Calculated properties

With harmonic transition-state theory on r²SCAN+rVV10//rev-vdW-DF2, we obtain for the reaction CH3CH2OH* → CH3CHOH* + H* on Ru(0001) precovered with 1.3 hfac per nm² (1.59 nm² cell, hfac: hexafluoroacetylacetonate) (remark: the same calculation in rev-vdW-DF2 missed its lab check on clean surfaces' barriers) a log10 of the forward rate constant in s⁻¹ at 200 °C of 5.2, a log10 of the forward rate constant in s⁻¹ at 300 °C of 6.5, a log10 of the forward rate constant in s⁻¹ at 400 °C of 7.4 and a log10 of the backward rate constant in site⁻¹ s⁻¹ at 300 °C and unit coverages of 5.8.

Calculations on the removal of one surface atom as SiF(g) on HF/4H-SiC(11-20) at 3.7 HF nm⁻², from the clean surface (1.07 nm² cell) with r²SCAN+rVV10 (remark: not checked against measurements; an upper bound) yield a lowest removal energy found among the sites, with any ligands supplied by the surface of 9.68 eV.

With r²SCAN-D4/SMD//B3LYP-D4, we obtain for aqueous Si–N bond cleavage in Si(NH2)3-N(SiH3)2 (Si3N4 cluster model) by H2O with the assistance of H3PO4 (3 further explicit waters, etchant at 1 mol/L, an alternative to the lowest path found, associative path) (remark: this method missed its lab check; ωB97M-V's Si-N barriers are far below those from measured etch rates) an overall free-energy barrier ΔG‡ (25 °C, largest climb from the reactants or any earlier minimum) of 60.4 kJ/mol.

With r²SCAN+rVV10, we obtain for a shorted capacitor of polar (Pca21) Hf0.5Zr0.5O2 (001) between Ta-ended TaN(111) electrodes (8 cation planes thick, ordered alloy, rock-salt TaN strained to fit the film, abrupt single-domain model, polarization counted from cubic fluorite, with 1/2 O removed for each outermost cation at its top interface, polarized away from the top interface, planes counted from the interface that the polarization points away from) (remark: not checked against measurements; an electrode reconstructed) an average cation charge from Bader analysis in cation layer 1 of 2.17 e, an average cation charge from Bader analysis in cation layer 2 of 2.66 e, an average cation charge from Bader analysis in cation layer 3 of 2.67 e, an average cation charge from Bader analysis in cation layer 4 of 2.67 e, an average cation charge from Bader analysis in cation layer 5 of 2.67 e and an average cation charge from Bader analysis in cation layer 6 of 2.67 e.

Calculations on the reactant complex of the gas-phase abstraction Pt(acac)2 + CH3 → Pt(CH3C(O)CHC(CH2)O)(acac) + CH4 (doublet; acac: acetylacetonate) with ωB97M-V//ωB97X-D3(BJ) (remark: not checked against measurements) yield an enthalpy minus the summed enthalpies of the isolated reactants, all at 298 K of -5.4 kJ/mol.

With rev-vdW-DF2, we obtain for atomic H adsorbed on Al-terminated Al3Ti(110) precovered with 8.6 I per nm² (1.4 nm² cell) (remark: this method missed its lab check on clean surfaces; the surface itself rearranges; the layer rearranges into a lower form than its reference; an adsorbed state may be short-lived; the search may have missed a lower arrangement of the layer; may include a further rebuilding of the surface) an energy of formation from H2(g) of -0.26 eV and a ΔΔE_ads vs. clean surface (positive = weaker binding) of -0.11 eV.

With DFT-PBEsol, we obtain for a single Au adatom on Rh(111) under 1.5% of biaxial tension a shortest distance to an Rh atom at the most stable adsorption site of 2.65 Å, a vertical distance above the outermost atom of the clean surface, at the minimum-energy site of 2.11 Å, a QTAIM (Bader) charge at the minimum-energy site of -0.16 e, an adatom local spin magnetic moment, magnitude, by Hirshfeld analysis at the energetically most favorable site of 0.00 Bohr magnetons and a ΔE_hcp-fcc of 0.059 eV.

Calculations on Zr(N(CH3)2)4 + CH3 → Zr(CH3NCH2)(N(CH3)2)3 + CH4 (gas-phase abstraction) with r²SCAN-D4//ωB97X-D3(BJ) (remark: the same calculation in ωB97M-V missed its lab check on transition metals' reaction enthalpies) yield a Δ_rH(298 K) of -68.4 kJ/mol.

With r²SCAN+rVV10, we obtain for AlN in the flat-layer P6_3/mmc-type hexagonal structure (planarity imposed), 33.3% of cation sites occupied by Y (clamped to the wurtzite phase's (0001) plane at -3% biaxial strain, one quasi-random Al32Y16N48 cell) an average volume per cation of 26.01 Å^3, a lattice constant ratio (c/a) of 1.757 and a mean in-plane stress (tensile positive) of -11.6 GPa.

With r²SCAN+rVV10, we obtain for a shorted metal/Al0.75Y0.25N/metal structure ((0001)-oriented wurtzite film, Zr(0001) electrodes) (8 cation planes thick, ordered alloy with zigzag chains of the rarer cation, hcp Zr strained to fit the film, single domain, at the interface that the polarization points toward) (remark: not checked against measurements; an interface reacted) a N_contacts/A for N(film)–Zr(electrode) of 2.7 per nm², a d_min(N_film–Zr_electrode) of 2.29 Å, an average N(film)–Zr(electrode) contact distance of 2.29 Å, a N_contacts/A for Al(film)–Zr(electrode) of 24.2 per nm², a d_min(Al_film–Zr_electrode) of 2.90 Å and an average Al(film)–Zr(electrode) contact distance of 3.09 Å.

Calculations on the C_{Al} defect in sapphire (Al2O3) (charge -1, no free-carrier scattering, 1e20 defects/cm³, averaged over directions) with PBEsol (partly with r²SCAN force constants) + T-matrix and Boltzmann transport (remark: the same calculation in r2SCAN missed its lab check on dopants that give free carriers; the defect's scattering is probably a little low) yield a k_L (T = 200 K) of 46.5 W m-1 K-1, a k_L (T = 400 K) of 20.7 W m-1 K-1 and a k_L (T = 600 K) of 14.0 W m-1 K-1.

Calculations on the (O_{N} + O_{N}) complex in c-BN (charge 0, Cs symmetry, atom: the defect's O with the longer distance to its nearest B, with 3 B as neighbours) with DFT (r2SCAN) yield an on-site force constant along the stiffest axis (all other atoms fixed) of 30.2 eV/Å², a self-force constant along the middle principal axis with the rest of the lattice frozen of 27.8 eV/Å² and a self-force constant along the softest principal axis with the rest of the lattice frozen of 21.8 eV/Å².

With HSE06 on r²SCAN geometries, we obtain for a Zn atom (bonded to 4 O; 2.74 Å from the defect) at an O vacancy with one H 2.9 Å away (charge -1; as H on metal; the missing O was bonded to 3 Ga; the metals nearest to the vacant site are Ga at 1.5 Å, Ga at 1.6 Å, Ga at 2.1 Å, Ga at 3.1 Å and Ga at 3.5 Å) in a-GaZnO (Ga:Zn = 5:1) (remark: such values missed their lab check; a learned potential made the glass; metals trap two of the electrons) a ⁶⁷Zn quadrupole coupling C_Q (eQV_zz/h) of 21.3 MHz.

Calculations on a C atom (in C3H10AlN2O; bonded to H, O and 2 C) of the adsorbed product of the step N-AlMe(OiPr)* + N2H4 → N-Al(OiPr)(NHNH2)* + CH4 (earlier: AlMe2(OiPr) monomer binds at N-H and loses Me as CH4) on AlN(10-10), with one NH2 on each top Al and one H on each top N (coverage 1.08 per nm²) with HSE06 ΔSCF on r²SCAN+rVV10 geometries (remark: its lab check passed, but had no case like this; the product may have lower forms) yield a C 1s binding energy (referenced to the vacuum level of the adsorbate-free surface, calibrated to one measured line) of 290.95 eV.

With DD-PBE0 on HSE06 geometries, we obtain for Mg on Si's site next to Mg on Si's site in α-quartz SiO2 (P3221) (charge -1, spin 1/2, about C1 symmetry, nucleus: Si with 4 O at 1.60 to 1.61 Å, 6.6 Å from the atom with the most spin) (remark: the isotropic part lacks core polarization) an isotropic hyperfine interaction with the ²⁹Si nucleus of -0.28 MHz and an A_dip(²⁹Si) (A∥ = A_iso + 2A_dip) of -0.07 MHz.

Calculations on the reaction CuH* → Cu vacancy + CuH(g) at a top Cu atom (originally bonded to 3 Cl) on CuCl(110) (1.60 nm² cell) with r²SCAN+rVV10 (remark: not checked against measurements; the whole slab distorted, so it may not be the real surface) yield an E_des(etch product) of 3.57 eV.